Computed values

orthorhombic ZnRu$_4$Ni$_2$Hf [Amm2, No. 38] | HSEsol | theoretical band gap 0.0 eV
MoCo5 [Cmmm], -1.5% biaxial strain in the (100) plane | PBEsol | magnetic moment 0.6 μ_B/atom
tetragonal Co$_5$MoSi$_4$ [P4/mmm, No. 123] | MS-B86bl (remark: doubtful) | ΔH$_f$ -0.4 eV/atom
BaIr2In9 [P6/mmm] | PBEsol | DOS near E$_F$ (about ±0.4 eV) 0.267 states/eV per atom
rhombohedral ZnBe$_4$Te$_5$ [R$\bar{3}$m, No. 166] | OFR2 | DOS near E$_F$ (about ±0.2 eV) 0.333 states/eV per atom
rhombohedral Mn$_2$S$_3$ [R$\bar{3}$c, No. 167], 1.5 GPa | r2SCAN | magnetic moment 0.0 μ_B/atom
trigonal Ga$_2$Pd$_4$Mg$_3$ [P$\bar{3}$m1, No. 164], -1.2% equibiaxial strain in (0001) | r2SCAN+SOC | volume 15 A^3/atom
orthorhombic CSe$_2$ [Cmce, No. 64] | r2SCAN+rVV10 | theoretical band gap 2.1 eV
cubic WC [Fm$\bar{3}$m, No. 225] | WC | DOS near E$_F$ (about ±0.2 eV) 0.525 states/eV per atom
orthorhombic CO$_2$ [Pbcn, No. 60], 1 GPa | vdW-DF2 | average electron effective mass 0.72 m_0
tetragonal Cu$_3$RhTiHf [P4mm, No. 99] | LDA | DOS near E$_F$ (about ±0.2 eV) 0.655 states/eV per atom | maximum local spin moment 0.000 μ_B
tetragonal CrO [P4$_2$/mmc, No. 131], -1.6% equibiaxial strain in (001) | r2SCAN | maximum local spin moment 3.374 μ_B | strain energy per atom 3.727 meV atom⁻¹ | mean biaxial stress (tension positive) -2.908 GPa
Föppl-structure LiO | AM05 | average electron effective mass 0.89 m_0
PbMgS2 [R-3m], at 1.5 GPa | PET-OMat-S (machine-learned potential) | volume 22 A^3/atom
orthorhombic Ni$_2$Co$_2$Hf$_3$Si$_5$ [Pmm2, No. 25], 4 GPa | r2SCAN | maximum first-shell Si–neighbour separation r$_{max}$ 3.091 Å | relative volume change -2.276 %
thiourea (CH$_4$N$_2$S) phase VI, 3 GPa | DD-r2SCANH | theoretical smallest direct gap 5.500 eV
trigonal ordered In$_{0.125}$Ga$_{0.875}$Te$_{0.375}$Se$_{0.625}$ [P3m1, No. 156], +3% equibiaxial strain in (0001) | rev-vdW-DF2 | strain energy per atom 11.66 meV atom⁻¹ | mean biaxial stress (tension positive) 2.254 GPa
tetragonal In$_2$Zn$_5$S$_8$ [I$\bar{4}$m2, No. 119], -0.8% [110] uniaxial strain | r2SCAN | volume 22 A^3/atom
orthorhombic BiIn$_2$IrO$_8$ [Cmmm, No. 65] | PBEsol | volume 13 A^3/atom
Rb2KYF6 [Fm-3m] | TPSS | theoretical smallest direct gap 6.707 eV
hexagonal K$_4$Na$_2$PBi [P$\bar{6}$m2, No. 187] | r2SCAN | elastic stiffness coefficient c$_{13}$ 7.20 GPa | elastic stiffness coefficient c$_{33}$ 30.98 GPa | elastic stiffness coefficient c$_{44}$ 8.67 GPa | isotropic Poisson ratio (VRH) 0.242 | longitudinal acoustic velocity (polycrystalline average) 3.379 km s⁻¹ | transverse acoustic velocity v$_T$ in polycrystalline form 1.970 km s⁻¹
AlB2-type NbB$_2$ [P6/mmm, No. 191] | PBEsol+DMFT | largest persistent d-electron local moment in the paramagnet 0.039 μ_B | maximum instantaneous local moment of a d shell 1.677 μ_B | quasiparticle mass enhancement 1.064
cubic Al$_4$Ni$_7$CoMn$_4$ [P$\bar{4}$3m, No. 215] | PBEsol | DOS near E$_F$ (about ±0.4 eV) 0.652 states/eV per atom | spin polarization near the Fermi level -21.92 % | maximum local spin moment 3.188 μ_B
monoclinic Ag$_2$Ni$_8$Fe [C2/m, No. 12] | MACE-MPA-0 (machine-learned potential) | volume 12 A^3/atom